gallium monoarsenide (GaAs), germanium incorporated on the gallium sublattice (Ge$_\text{Ga}$), charge state +1, free-carrier scattering neglected by r2SCAN + T-matrix and Boltzmann transport (remark: this method missed its lab check on dopants that give free carriers; the defect's scattering is probably a little low) -> threshold defect concentration (10% decrease in lattice thermal conductivity κ$_{lat}$, 300 K) 2e+20 cm^-3
ZnF$_2$ surface with (110) orientation, reaction Zn* + 2 F* + 2 SiI4(g) → Zn vacancy + ZnI2(g) + 2 SiFI3(g) at a top Zn atom (originally bonded to 5 F), 1.65 nm² slab cell by r2SCAN+rVV10 (remark: this method missed its lab check on which materials etch) -> overall reaction energy per atom removed 1.05 eV
rutile germanium(IV) oxide in No. 136, aluminum incorporated on the germanium sublattice (Al$_\text{Ge}$), q = -1, defect density 1×10²⁰ cm⁻³, without phonon-carrier scattering, orientational average by PBEsol (partly with r2SCAN force constants) + T-matrix and Boltzmann transport (remark: the same calculation in r2SCAN missed its lab check on dopants that give free carriers; the defect's scattering is probably a little low) -> lattice thermal conductivity at 300 K with a boundary scattering length of 20 nm 13.0 W/(m K), lattice thermal conductivity at 300 K with a boundary scattering length of 100 nm 23.1 W/(m K), lattice thermal conductivity at 300 K with a boundary scattering length of 1000 nm 34.6 W/(m K)
hafnon (hafnium(IV) silicate), hydrogen interstitial (H$_\text{i}$), charge 0, spin 1/2, about C2 symmetry, nucleus: Hf with 8 O at 2.11 to 2.29 Å, 2.87 Å from the atom with the most spin, mean of 2 alike by DFT-HSE06 (remark: this charge is never the stable one; the isotropic part lacks core polarization) -> A$_{iso}$(¹⁷⁷Hf) -3.23 MHz, axial hyperfine constant b of hafnium-177 with A∥ = a + 2b -0.07 MHz
zinc-blende Si$_{0.5}$Ge$_{0.5}$, vacancy–fluorine defect pair (v$_\text{Si}$–F$_\text{i}$), ordered-alloy cell, N↑ − N↓ equivalent to 1 μB with defect charge 0 and 2 μB with defect charge -1 by HSE06 + one-dimensional multiphonon theory (remark: the same atoms are lower as another defect; the spin is unsure; from an extrapolated curve; other routes probably dominate; such values missed their lab check badly, and real capture can be far faster) -> direct nonradiative multiphonon electron capture cross section at T = 300 K, initial charge state 0 1.1e-17 cm², direct nonradiative multiphonon electron capture cross section at T = 150 K, initial charge state 0 1.3e-19 cm², direct nonradiative multiphonon electron capture cross section at T = 450 K, initial charge state 0 6.9e-17 cm², C$_n$ (300 K, direct multiphonon capture, defect charge q = 0 before capture) 2.2e-10 cm³/s, E$_a$ of the electron capture cross section around 300 K, defect initially in charge state 0 0.14 eV, hole capture cross section by direct multiphonon emission at 300 K for the defect in charge state -1 1.7e-20 cm²
amorphous Al$_2$O$_3$ surface with an OH density of 7.2 nm⁻², 1,3-dimethylimidazol-2-ylidene adsorbed, in-plane cell area 1.11 nm² by transition-state theory on ωB97M-V//r2SCAN+rVV10 (remark: not checked against measurements; one patch of a glass that a learned potential made; the slab has a lower form) -> Arrhenius activation energy for molecular desorption (250 °C) 1.78 eV, log10 of the first-order rate constant for molecular desorption in s⁻¹ at 150 °C -3.2, log10 of the first-order rate constant for molecular desorption in s⁻¹ at 250 °C 0.9, log10 of the first-order rate constant for molecular desorption in s⁻¹ at 350 °C 3.6, log10 of the first-order rate constant for molecular desorption in s⁻¹ at 450 °C 5.6
gas-phase ligand exchange Cu(acac)2 + AlCl3 → Cu(acac)Cl + Al(acac)Cl2, acac: acetylacetonate by collision theory for hard spheres 5 Å across (remark: not checked against measurements; no saddle was found, and the real rate may be far lower; one step's saddle wasn't found in DFT) -> log10 of an upper bound on the high-pressure-limit rate coefficient in cm³ molecule⁻¹ s⁻¹ at 100 °C -9.6, log10 of an upper bound on the high-pressure-limit rate coefficient in cm³ molecule⁻¹ s⁻¹ at 200 °C -9.6, log10 of an upper bound on the high-pressure-limit rate coefficient in cm³ molecule⁻¹ s⁻¹ at 300 °C -9.5, log10 of an upper bound on the high-pressure-limit rate coefficient in cm³ molecule⁻¹ s⁻¹ at 400 °C -9.5
H$_2$O$_2$ adsorbed on the bare (0001) facet of Co, coverage 1.19 per nm², reacted: split into 2 × OH (on Co), 1 O-O bond opened by rev-vdW-DF2 (remark: the same calculation in r2SCAN+rVV10 missed its lab check; other products may be lower) -> reactive adsorption energy E$_{ads}$ vs. gas-phase adsorbate (more negative = stronger binding) -4.42 eV
V_N near the Si$_3$N$_4$/Si(001) interface, at a depth of 1.6 Å in amorphous Si$_3$N$_4$ from interface 2, 3-fold coordinated by Si by DFT-HSE06 (remark: one site in one model) -> total spin magnetisation in charge state +1 0.00 μ_B, shortest Si-Si distance across the vacancy in charge state +1 2.52 Å
hcp Ru(0001) / 7.2 F atoms per nm² / CsCl-type RuAl(110) junction, from bottom to top, 15:8 cell coincidence, strain no more than 2%, close-packed rows aligned by DFT-r2SCAN (remark: an idealized interface; a lower structure may exist) -> ⟨q$_{Bader}$⟩ of interlayer F -0.96 e, nearest-neighbour F–Al spacing (minimum) 1.78 Å, nearest-neighbour F–Ru spacing (minimum) 2.59 Å
Si(100)-(2×1), with one H on each dimer atom, band of the rock of CH3 bonded to C (mixed with the rock of CH2 bonded to two C; rock of CH2 bonded to C and Si; the lower in wavenumber of 2 such; one mode per cell) at the reacting site after the step Si-H* + Si(nPr)(OMe)3 → Si-Si(nPr)(OMe)2* + MeOH, 1.2 nm² cell by rev-vdW-DF2 (remark: the product may have lower forms) -> harmonic frequency 773 cm⁻¹
an O vacancy near the interface of amorphous HfO2 on amorphous In3GaZn2O8, 3.4 Å into the amorphous HfO2 from interface 1, at a site bonded to 3 Hf, Fermi level at the VBM of amorphous In3GaZn2O8, against O2 molecules by DFT-HSE06 (remark: one site in one model; not converged with the cell's size; not checked against measurements) -> E$_{form}$(q = +1) 2.82 eV
CH$_2$OH* → CHOH* + H* on the Si-terminated Mo$_3$Si(110) surface by harmonic transition-state theory on optB88-vdW//rev-vdW-DF2 (remark: the same calculation in rev-vdW-DF2 missed its lab check on barriers) -> base-10 logarithm of the forward reaction rate constant in s⁻¹ at 200 °C 3.9, base-10 logarithm of the forward reaction rate constant in s⁻¹ at 300 °C 5.5, base-10 logarithm of the forward reaction rate constant in s⁻¹ at 400 °C 6.7, log10 k$_b$ (s⁻¹ per site, unit coverages) at 300 °C 10.3
O vacancy near the amorphous HfO$_2$/amorphous In$_2$O$_3$ interface, 5.4 Å into the amorphous HfO2 from interface 1, total charge +2, reaction: H in the O vacancy + H on a nearby anion → the vacancy + H2 by HISS (remark: one path at one site in one model; an end point may not be fully relaxed; may include a change elsewhere in the stack; not checked against measurements) -> reaction energy ΔE$_r$ (E$_{FS}$ − E$_{IS}$) 1.00 eV
amorphous InGaZnO$_4$, Ga atom (with a share of the trapped electrons; neighbours O at 1.84, 1.88 and 1.98 Å; nearest metal In at 2.65 Å; 2.17 Å from the defect) at an O vacancy holding one H (charge -1; as H on metal; the missing O was bonded to 3 In and 1 Ga; nearest metals Ga at 2.0 Å, Ga at 2.2 Å, In at 2.3 Å, In at 2.3 Å and In at 2.9 Å) by DFT-r2SCAN (remark: not checked against measurements; a learned potential made the glass; metals trap two of the electrons, and in HSE06 such forms are almost never as stable as charge +1; includes a lasting rearrangement of the glass; without the cell's charged background, about 0.2 eV higher per unit of positive charge; with the core hole its sign may differ) -> initial-state Ga 1s core-level shift (CLS) from the mean Ga binding energy in the defect-free film 0.45 eV, Ga 1s binding energy shift in the initial-state approximation, relative to the same atom without the defect -0.03 eV
gaseous ZrBr3, name: zirconium tribromide by ωB97M-V//ωB97X-D3(BJ) (remark: a ground state's spin is unsure) -> zirconium 4d content of the orbital containing the added electron in the relaxed negative ion 83 %, bromine 4p content of the orbital containing the added electron in the relaxed negative ion 11 %, contribution from outside the free atoms' occupied shells to the extra electron's orbital in the optimised anion 6 %, RMS radius of the excess-electron orbital in the relaxed anion 1.6 Å
4H-carborundum, platinum interstitial (Pt$_\text{i}$), net magnetization 0 μB (q = +2), 1 μB (q = +1) by DFT-HSE06 (remark: other motions may carry the capture; such barriers missed their lab check, and real ones can be far lower) -> Marcus activation energy for electron capture by the defect in charge state +2 1.51 eV
the gas-phase dissociation BMe3(OH2) → BMe3 + H2O by CCSD(T)//ωB97X-D3(BJ) (remark: not checked against measurements) -> BDE(0 K) 0.05 eV
ZrO$_2$, antipolar o-phase (Pbca), Si on 3.12% of cation sites, 3.12% of O sites vacant and uncompensated, 0 GPa, Zr$_{31}$SiO$_{62}$ quasirandom supercell, single configuration by r2SCAN+rVV10 -> cell volume per cation 33.61 Å³
amorphous multicomponent oxide with In, Ga and Zn cations in a mole ratio of 2:2:1, O atom (bonded to 1 In, 1 Ga and 1 Zn at 1.80 to 2.08 Å), defect-free, melt-quenched sample 4 by DFT-r2SCAN (remark: such values missed their lab check; a learned potential made the glass) -> ¹⁷O QCC (C_Q) 4.75 MHz, asymmetry parameter of the nuclear quadrupole interaction 0.06
N2O adsorbed on TiN(111), with a full layer of NH in the places of the next N, coverage 1.08 per nm², intact by r2SCAN+rVV10 (remark: not checked against measurements; an idealized termination) -> ΔE$_{ads}$ (negative means binding) -0.19 eV
o-hafnium(IV) oxide in No. 29, fluorine incorporated on the oxygen sublattice (F$_\text{O}$), 4a site with 3 Hf and 1 O neighbours averaging 2.21 Å, best-case growth for this defect, Δμ_F = -5.08 eV and Δμ_O = -5.64 eV referenced to the elemental phases by r2SCAN with HSE06 band edges (remark: not checked against measurements) -> energy of formation for net charge +1 with the electron chemical potential at the VBM -4.26 eV, energy of formation for net charge -1 with the electron chemical potential at the VBM 6.60 eV, defect formation enthalpy with the Fermi energy at midgap -1.22 eV
Li on Ta's site in amorphous Ta4N5, mean over sites by RPBE on r2SCAN geometries (remark: not checked against measurements; a learned potential made the glass; only 1 site gave a value; sites were chosen for an easy hop of the host's atom) -> hopping barrier to a neighbouring vacant Ta site 0.28 eV, ΔE$_a$ vs Ta self-diffusion, vacancy hop (barrier difference − binding) -0.43 eV
Ta-site Pt in amorphous TaN, averaged over the different sites by RPBE on r2SCAN geometries (remark: not checked against measurements; a learned potential made the glass) -> substitutional energy with respect to bulk platinum and bulk tantalum 2.46 eV